Calculated properties

trigonal Ac3ScP2N6 (P-3m1) | r2SCAN meta-GGA | ∂Eg/∂p -2.5 meV/GPa | theoretical ∂Eg/∂(ln V) 0.32 eV | theoretical volume deformation potential of the minimum direct band gap 0.72 eV | bulk modulus 130 GPa